First-principles data

Crystal  Case  Theory  Remark  O 1s binding energy shift in the initial-state approximation, relative to the O mean in the pristine film [eV]  O 1s binding energy shift without final-state effects, relative to the same atom in the absence of the defect [eV]
low-density amorphous structure of InGaZnO4 at 5.53 grams per cubic centimetre  O atom (bonded to 1 In, 1 Ga and 1 Zn; 3.48 Å from the defect) at interstitial H (charge -1; as a hydroxyl; nearest metals Ga at 2.4 Å, Zn at 2.5 Å, Zn at 2.5 Å, Zn at 2.9 Å and Ga at 3.1 Å)  r2SCAN  not checked against measurements; a learned potential made the glass; it may ionize in a larger cell; metals trap two of the electrons, and in HSE06 such forms are almost never as stable as charge +1; includes a lasting rearrangement of the glass; without the cell's charged background, about 0.2 eV higher per unit of positive charge; with the core hole its sign may differ  -0.45  -0.19